r²SCAN+rVV10 gives Ag5PO4 (I-4) a formation enthalpy of -0.87 eV atom⁻¹. r²SCAN+U predicts that MnFe(PO4)2 (Pmc21) has a formation enthalpy of -2.26 eV atom⁻¹. r²SCAN+rVV10 gives the nickel rhodium antimonide NiRh2Sb3 (P21/m) a formation enthalpy of -0.44 eV atom⁻¹. r2SCAN meta-GGA predicts that intermetallic SrTiCu (P4mm) has a formation enthalpy of 0.00 eV atom⁻¹. r²SCAN+rVV10 predicts that CaSnN2 (Fdd2) has a formation enthalpy of -0.64 eV atom⁻¹. r2SCAN meta-GGA predicts that the zinc hafnium oxide Zn3HfO5 (P63/mmc) has a formation enthalpy of -2.15 eV atom⁻¹. r2SCAN meta-GGA predicts that the indium tungsten nitride In2WN4 (R-3) (without spin polarization) has a formation enthalpy of -0.20 eV atom⁻¹. r²SCAN+rVV10 gives GaC (P6/mmm) a formation enthalpy of 0.25 eV atom⁻¹. r2SCAN meta-GGA predicts that the tantalum ruthenium silicide TaRu16Si15 (P4/mmm) has a formation enthalpy of -0.62 eV atom⁻¹. HSE06 hybrid DFT predicts that the magnesium rhenium oxide MgReO3 (P-1) has a formation enthalpy of -1.96 eV atom⁻¹. r²SCAN+U predicts that LiCoBr2F (Amm2) has a formation enthalpy of -1.44 eV atom⁻¹. r²SCAN+rVV10 predicts that the aluminum tin nitride AlSnN (Pmn21) has a formation enthalpy of -0.94 eV atom⁻¹. r²SCAN+rVV10 gives the palladium tin oxide Pd3SnO5 (P1) a formation enthalpy of -0.76 eV atom⁻¹. r²SCAN+rVV10 predicts that ScIrSbTe5 (C2/m) has a formation enthalpy of -0.57 eV atom⁻¹. r2SCAN meta-GGA predicts that V2CrH6 (Immm) (no spin) has a formation enthalpy of -0.10 eV atom⁻¹. HSE06 hybrid DFT gives ZnGa4As4S (R3m) a formation enthalpy of -0.53 eV atom⁻¹. r²SCAN+U gives MgFe2Al2GeV2O12 (R3) a formation enthalpy of -2.46 eV atom⁻¹. r²SCAN+U gives the chromium vanadium oxide CrVO3 (R-3) a formation enthalpy of -2.44 eV atom⁻¹. r2SCAN meta-GGA gives the titanium gallium silicide TiGa3Si2 (Pmm2) a formation enthalpy of -0.24 eV atom⁻¹. r²SCAN+rVV10 gives the aluminum hafnium sulfide Al2HfS5 (P-1) a formation enthalpy of -1.40 eV atom⁻¹. optB86b-vdW gives AsTeS (P-1) a formation enthalpy of 0.01 eV atom⁻¹. r²SCAN+rVV10 predicts that intermetallic Mg2CdBi2 (P21/m) has a formation enthalpy of -0.19 eV atom⁻¹. Experimentally, TeI4 (phase not stated) has a formation enthalpy of -45.18 kJ/mol, or -0.09365 eV/atom (298.15 K, vapour pressure). r²SCAN+rVV10 gives TeI4 (C2/c) a formation enthalpy of -0.13 eV atom⁻¹. r²SCAN+U gives the zinc cobalt molybdenum oxide Zn11CoMo12O48 (C2) a formation enthalpy of -1.82 eV atom⁻¹.